DFT results

In₃AlN₂As₂ (P3m1) was studied in PBE+D3(BJ), where its calculated band-gap energy equals 0.0 eV.

Within PBE+D3, a (001)-oriented Sn₂CuAu surface (Pnnm) (film thickness 8.6 Å) is found to have a calculated band-gap energy of 0.0 eV.